Simulation summary

crystal, space group, system, theory, result
(101)-oriented CaTi₂Ir₃ surface, P4/mmm, 8.7 Å film, r²SCAN, mean distance to the nearest neighbour 2.581 Å; distance between the film's outermost nuclei 7.523 Å; shortest distance between two atoms 2.378 Å
PdTeSe, P21/m, "neutral Se vacancy, 48-atom cell", GGA-PBEsol, density of states within about 0.4 eV of the Fermi level 0.448 states/eV per atom
Fe6PdPt3Ni4, P1, -, HSE03, calculated band gap 0.0 eV
TiNbCSn, P-6m2, "neutral Sn vacancy (next to 6 Nb and 6 Sn), 32-atom cell, from the pure elements", PET-OMat-S (machine-learned potential), formation energy 1.7 eV
SrAu₂SnSeS₃, P1, -, GGA-PBEsol, mean distance from S to its 2 nearest neighbours 2.384 Å
Ti₃VTe₈, R-3m, "ultrathin sheet, 1 layer", HSE12, calculated band gap 0.0 eV
V₁₂MnAl₃, Pmmm, "neutral vacant Al site (Va_Al) (site 2 of 2), 32-atom cell, from the pure elements", r2SCAN+rVV10, formation energy 4.1 eV
InAl4As3Sb2, C2, "(100) surface, 4.7 Å film", HSEsol, calculated smallest direct gap 0.616 eV